crystal, symmetry, case, method, calculated energy band gap [eV]
LaSc2Mg3, P4/mmm, -, HSE06 hybrid DFT, 0.00
tetragonal Ti4IrZn3, P4/mmm, -, HSE06 hybrid DFT, 0.00
tetragonal NaInSe2, I-42d, -, DD-r2SCANH, 3.08
orthorhombic Cd4SSe3, Pmn21, at a pressure of 3 GPa, r2SCAN meta-GGA, 1.34
Sc2N, R-3m, -, HSEsol, 0.00
tetragonal La2Zn2PSbO2, P4mm, uniaxial [100] strain of +3%, HSE06 hybrid DFT, 0.56
trigonal Zr2RuN3, P-3m1, -, GGA-PBEsol, 0.00
hexagonal TaRuC, P-62m, using the ZrRuC cell parameters, HSE06 hybrid DFT, 0.00